Computed values

A Zn atom (bonded to 4 O; 3.89 Å from the defect) at interstitial H (charge -1; as H on metal; nearest metals Zn at 1.6 Å, Ga at 1.9 Å, Ga at 2.7 Å, Zn at 2.7 Å and Zn at 3.6 Å) in amorphous In-Ga-Zn oxide (In:Ga:Zn = 1:3:2) was studied in LAK on r2SCAN geometries (remark: such values missed their lab check; a learned potential made the glass; usually not the lowest form at this charge), where its C_Q(⁶⁷Zn) equals -22.3 MHz.
Within HSE06 on r2SCAN geometries, a Zn atom (bonded to 4 O; 3.65 Å from the defect) at interstitial H (charge -1; as H on metal; nearest metals Zn at 1.6 Å, Zn at 1.8 Å, Zn at 3.0 Å, Zn at 3.6 Å and Ga at 3.7 Å) in amorphous InGaZnO_x (In/Ga/Zn molar ratio 3/1/2) (remark: such values missed their lab check; a learned potential made the glass; usually not the lowest form at this charge; includes a lasting rearrangement of the glass) is found to have a C_Q(⁶⁷Zn) of 13.2 MHz.
A Zn atom (bonded to 5 O; 2.46 Å from the defect) at interstitial H (charge -1; as a hydroxyl; nearest metals Zn at 2.3 Å, Zn at 2.4 Å, Zn at 2.5 Å, Zn at 2.5 Å and Zn at 2.5 Å) in In-Zn-O in the amorphous phase (In:Zn at. ratio 1:3) was studied in HSE06 on r2SCAN geometries (remark: such values missed their lab check; a learned potential made the glass; it may ionize in a larger cell; metals trap two of the electrons, and in HSE06 such forms are almost never as stable as charge +1), where its C_Q(⁶⁷Zn) equals 13.1 MHz.
A Zn atom (bonded to 4 O; 2.98 Å from the defect) at interstitial H (charge -1; as H on metal; nearest metals Ga at 1.6 Å, Zn at 1.8 Å, Zn at 3.0 Å, Ga at 3.4 Å and Ga at 3.4 Å) in Ga-Zn-O in the amorphous phase (Ga:Zn at. ratio 2:1) was studied in LAK on r2SCAN geometries (remark: such values missed their lab check; a learned potential made the glass; usually not the lowest form at this charge), where its C_Q(⁶⁷Zn) equals 19.4 MHz.
Within r²SCAN, a Zn atom (bonded to 4 O; to 5 O without the defect; 3.13 Å from the defect) at an O vacancy holding one H (charge -1; as H on metal; the missing O was bonded to 3 In and 1 Zn; nearest metals Zn at 2.1 Å, In at 2.3 Å, In at 2.5 Å, In at 2.5 Å and In at 2.8 Å) in low-density a-InGaZnO₄ model with ρ = 5.53 g·cm⁻³ (remark: such values missed their lab check; a learned potential made the glass; it may ionize in a larger cell; metals trap two of the electrons, and in HSE06 such forms are almost never as stable as charge +1) is found to have a C_Q(⁶⁷Zn) of -16.4 MHz and an EFG asymmetry parameter η of 0.53.
Within r²SCAN, a Zn atom (bonded to 4 O; 3.84 Å from the defect) at interstitial H (charge -1; as a hydroxyl; nearest metals Zn at 2.5 Å, Zn at 2.5 Å, Zn at 2.6 Å, Zn at 2.6 Å and Zn at 2.9 Å) in Ga-Zn-O in the amorphous phase (Ga:Zn at. ratio 1:5) (remark: such values missed their lab check; a learned potential made the glass; it may ionize in a larger cell; metals trap two of the electrons, and in HSE06 such forms are almost never as stable as charge +1; includes a lasting rearrangement of the glass; the sign means little, as η is near 1) is found to have a C_Q(⁶⁷Zn) of -16.6 MHz and an EFG asymmetry parameter η of 0.91.
A Zn atom (bonded to 4 O at 1.87 to 2.14 Å) in In-Zn-O in the amorphous phase (In:Zn at. ratio 2:1) (quenched, defect-free, sample ID 3) was studied in r²SCAN (remark: such values missed their lab check; a learned potential made the glass), where its C_Q(⁶⁷Zn) equals 28.1 MHz and its EFG asymmetry parameter η equals 0.13.
A Zn atom (bonded to 4 O; 3.95 Å from the defect) at interstitial H (charge -1; as H on metal; nearest metals Zn at 1.6 Å, Zn at 1.8 Å, Ga at 3.1 Å, Ga at 3.1 Å and Zn at 3.3 Å) in Ga-Zn-O in the amorphous phase (Ga:Zn at. ratio 1:1) was studied in LAK on r2SCAN geometries (remark: such values missed their lab check; a learned potential made the glass; usually not the lowest form at this charge), where its C_Q(⁶⁷Zn) equals 26.3 MHz.
Within r²SCAN, a Zn atom (bonded to 5 O at 1.97 to 2.47 Å) in Ga-Zn-O in the amorphous phase (Ga:Zn at. ratio 1:2) (quenched, defect-free, sample ID 4) (remark: such values missed their lab check; a learned potential made the glass) is found to have a C_Q(⁶⁷Zn) of 17.6 MHz and an EFG asymmetry parameter η of 0.88.
A Zn atom (bonded to 4 O at 1.92 to 1.99 Å) in amorphous InGaZnO_x (In/Ga/Zn molar ratio 1/3/6) (quenched, defect-free, sample ID 5) was studied in HSE06 on r2SCAN geometries (remark: such values missed their lab check; a learned potential made the glass), where its C_Q(⁶⁷Zn) equals -19.3 MHz.
A Zn atom (bonded to 5 O; to 4 O without the defect; 3.43 Å from the defect) at an O vacancy with one H 2.9 Å away (charge -1; as H on metal; the missing O was bonded to 2 In and 2 Ga; the metals nearest to the vacant site are Zn at 0.9 Å, In at 2.2 Å, In at 2.4 Å, Ga at 2.6 Å and Zn at 3.4 Å) in amorphous InGaZnO_x (In/Ga/Zn molar ratio 2/3/1) was studied in LAK on r2SCAN geometries (remark: such values missed their lab check; a learned potential made the glass; metals trap two of the electrons, and in HSE06 such forms are almost never as stable as charge +1), where its C_Q(⁶⁷Zn) equals -23.7 MHz.
Within r²SCAN, a Zn atom (bonded to 4 O; 2.44 Å from the defect) at an O vacancy holding two H (charge +2; as one H on metal and a hydroxyl; the missing O was bonded to 4 Zn; nearest metals Zn at 1.9 Å, Zn at 2.0 Å, Zn at 2.2 Å, Zn at 2.4 Å and Zn at 2.7 Å) in In-Zn-O in the amorphous phase (In:Zn at. ratio 1:5) (remark: such values missed their lab check; a learned potential made the glass) is found to have a C_Q(⁶⁷Zn) of -28.9 MHz and an EFG asymmetry parameter η of 0.40.
Within HSE06 on r2SCAN geometries, a Zn atom (bonded to 5 O; 2.81 Å from the defect) at an O vacancy holding two H (charge +2; as one H on metal and a hydroxyl; the missing O was bonded to 2 Ga and 1 Zn; nearest metals Ga at 1.7 Å, Zn at 2.1 Å, Ga at 2.9 Å, Ga at 3.1 Å and Zn at 3.3 Å) in amorphous InGaZnO_x (In/Ga/Zn molar ratio 1/2/1) (remark: such values missed their lab check; a learned potential made the glass; includes a lasting rearrangement of the glass) is found to have a C_Q(⁶⁷Zn) of -7.7 MHz.
A Zn atom (bonded to 4 O; 2.63 Å from the defect) at interstitial H (charge +1; as a hydroxyl; nearest metals Zn at 2.3 Å, Zn at 2.4 Å, Zn at 2.6 Å, Zn at 2.6 Å and Zn at 2.6 Å) in amorphous In-Zn oxide (In:Zn = 1:2) was studied in r²SCAN (remark: such values missed their lab check; a learned potential made the glass), where its C_Q(⁶⁷Zn) equals 20.7 MHz and its EFG asymmetry parameter η equals 0.46.
Within r²SCAN, a Zn atom (bonded to 4 O at 1.89 to 2.10 Å) in amorphous InGaZnO_x (In/Ga/Zn molar ratio 3/1/1) (quenched, defect-free, sample ID 5) (remark: such values missed their lab check; a learned potential made the glass; the sign means little, as η is near 1) is found to have a C_Q(⁶⁷Zn) of 30.9 MHz and an EFG asymmetry parameter η of 0.90.
A Zn atom (bonded to 4 O and 1 H; to 4 O without the defect; 1.89 Å from the defect) at an O vacancy holding one H (charge +1; as H on metal; the missing O was bonded to 1 Ga and 2 Zn; nearest metals Ga at 1.8 Å, Zn at 1.9 Å, Zn at 2.1 Å, Zn at 2.9 Å and Ga at 3.3 Å) in amorphous InGaZnO_x (In/Ga/Zn molar ratio 2/1/3) was studied in HSE06 on r2SCAN geometries (remark: such values missed their lab check; a learned potential made the glass), where its C_Q(⁶⁷Zn) equals -18.6 MHz.